Simulation summary

| crystal | symmetry | case | method | calculated E_g [eV] |
|---|---|---|---|---|
| VNO2F6 | C2/m, No. 12 | - | r²SCAN+D3(BJ) | 3.58 |
| La2Pt3Hg3 | Amm2, No. 38 | -0.8% biaxial strain in the (001) plane | r2SCAN meta-GGA | 0.00 |
| Sb4MnSe8 | R-3m, No. 166 | +2.4% biaxial strain in the (0001) plane, other dimensions held | PBEsol+DMFT | 0.00 |
| CsCl-type RhIn | Pm-3m, No. 221 | +1.5% uniaxial strain along [111] | MS-B86bl | 0.00 |
| Mg14Si5O24 | Pbam, No. 55 | -1% biaxial strain in the (001) plane | HSE06 hybrid DFT | 6.92 |
| Cd3Y4Fe2 | P2/m, No. 10 | no spin | SCAN+rVV10 | 0.00 |
| Sr2Pt4AgSb3 | P-4m2 | -3% uniaxial strain along [001] | rVV10 | 0.00 |
| LiY2Cu2 | P4/mbm | - | HSE06 hybrid DFT | 0.00 |